Simulation summary

Crystal, Symmetry, Case, Method, Remark, Result
YCoGa₅, P4/mmm, at a pressure of 1.5 GPa, GGA-PBE, without LO-TO splitting, top zone-centre optical mode 253 1/cm
ordered Cd₀.₅Zn₀.₅SnO₂, Pmm2, -, r2SCAN+D3(BJ), -, density of electronic states g(E) within roughly 0.2 eV on either side of the Fermi level 0.104 states/eV per atom
NbPtTe₄, P2/m, -, PBE+D3(BJ), -, lowest optical phonon frequency at Γ (imaginary shown as negative) -72.51 1/cm
MgFeTi2O6, P1, -, PBE+U, -, a-axis lattice constant 5.115 Å; cell length b 5.116 Å; unit-cell parameter c 5.550 Å